Calculated properties

Within r²SCAN, RbKZnH4 (rubidium potassium zinc hydride) in #63 is found to have a distance to the next valence band of 0.53 eV.
Within r²SCAN, PbHBrF2 in #11 is found to have a distance to the next valence band of 0.00 eV.
Ga3AlSe4 in P63mc was studied in r²SCAN+rVV10, where its distance to the next valence band equals 0.31 eV.
Within r²SCAN+rVV10, C14H20N2O3S in #2 is found to have a distance to the next valence band of 0.07 eV.
Within r²SCAN, Sr4(BO3)2(O2) in #2 is found to have a distance to the next valence band of 0.36 eV.
Within r²SCAN, LiPtInO4 (lithium platinum indium oxide) in #74 is found to have a distance to the next valence band of 0.09 eV.
Within r²SCAN, La2CrN4 in Pnma is found to have a distance to the next valence band of 0.02 eV.
TlZn3GaO6 in R3m was studied in r²SCAN, where its distance to the next valence band equals 0.00 eV.
SrZnOSe in #186 was studied in r²SCAN, where its distance to the next valence band equals 0.00 eV.
Within r²SCAN, SrGaAsO in #186 is found to have a distance to the next valence band of 0.00 eV.
Within r²SCAN, tetragonal YOCl in P4/nmm is found to have a distance to the next valence band of 0.00 eV.
Within r²SCAN+rVV10, PbInBrF2 in #11 is found to have a distance to the next valence band of 0.22 eV.
Within r²SCAN, TiMnIrSi (titanium manganese iridium silicide) in #216 is found to have a distance to the next valence band of 0.00 eV.
RbCuGa2Cl8 (rubidium copper gallium chloride) in #147 was studied in r²SCAN+rVV10, where its distance to the next valence band equals 0.00 eV.
Within r²SCAN+rVV10, C11H21AuCl4N2 in Cmc21 is found to have a distance to the next valence band of 0.00 eV.
BaNdInO4 (barium neodymium indium oxide) in #14 was studied in r²SCAN, where its distance to the next valence band equals 0.00 eV.